Computed values

Compound; Space group; System; Method; Remark; Result
RbTiBr₃; No. 194; (112̄0) biaxial strain, ε = -2.4%; hybrid DFT (HSE06); doubtful: the k-mesh, or the interpolation on it, may be too coarse; magnetic moment 0.20 μB per atom
Ti2CSb; P63/mmc; -; AM05; -; volume 14.6 A^3/atom
PtRhCo₈; No. 83; (001) biaxial strain, ε = +3%; DFT (r2SCAN); doubtful; strain-induced change in total energy 8.407 meV atom⁻¹
Y₃CoAl₃Si₂; No. 189; shear strain of +4.5% between the [0001] and [11̄00] directions; DFT (r2SCAN); -; "near-Fermi-level density of states (DOS, window half-width ≈ 0.2 eV) 0.269 states/eV per atom; strain-induced change in total energy 12.56 meV atom⁻¹; shear stress τ 4.760 GPa"